crystal	space group	system	functional	remark	result
Al2 Cu1 Ti3	P2/m, no. 10	Ni on the Cu site, substitution level 1/4	MACE-MPA-0 (machine-learned potential)	-	substitutional energy -0.5 eV
Co1 Mn2 Ni5	P4/mmm, no. 123	Ag on the Mn site (next to 12 Ni), substitution level 1/8	r²SCAN	-	substitutional energy 2.1 eV
Be1 Cd3 S2 Te2	R3m, no. 160	neutral Be vacancy, 32-atom host supercell, chemical potentials taken from the elemental phases	r2SCAN+D3(BJ)	doubtful: it includes the strain energy of another functional's geometry	E$_{form}$ 2.6 eV
ordered Ge$_{1.5}$Si$_{2.5}$C$_3$	Cm, no. 8	neutral Si vacancy (site 4 of 5), 42-atom host supercell, chemical potentials taken from the elemental phases	HSE	doubtful: it includes the strain energy of another functional's geometry	E$_{form}$ 0.5 eV
Au3 Ti1 Zn2(110) slab	P4/mmm, no. 123	10.8-Å-thick slab	r²SCAN	-	average DOS within approximately ±0.2 eV of the Fermi level 0.465 states/eV per atom; maximum local spin moment 1.244 μB
VPt7	I4/mmm	(100) surface, 3.9 Å film	PET-OMat-S (machine-learned potential)	-	surface energy γ 1.9 J/m²
Ir1 Pt8(001) slab	I4/mmm, no. 139	5.8-Å-thick slab	GGA-PBEsol	-	average DOS within approximately ±0.2 eV of the Fermi level 1.674 states/eV per atom
Ag1 Ba4 Ge1	C2/c, no. 15	-	r²SCAN	-	average DOS within approximately ±0.4 eV of the Fermi level 0.870 states/eV per atom
InSb3S2Te4	P1	neutral S-on-Te antisite (next to 1 S, 3 Sb and 2 Te), 30-atom cell	r2SCAN+D3(BJ)	-	calculated largest gap near E$_F$ 0.599 eV; calculated energy gap between occupied and unoccupied states 0.599 eV
Al3 Ti4	P6$_3$/m, no. 176	-	r²SCAN	-	unit cell dimension a 7.624 Å; c lattice constant 4.519 Å; ρ 3.977 g/cm³; average nearest-neighbour interatomic distance 2.713 Å; smallest interatomic separation 2.696 Å
Cd1 Ge2 O5	P-1, no. 2	Cu on the Cd site, substitution level 1/4	DFT-LDA	doubtful: it includes the strain energy of another functional's geometry	substitutional energy 2.2 eV
Sn3P4	R-3m	(11-20) surface, 8.2 Å film	r²SCAN	-	VBM depth below vacuum 4.8 eV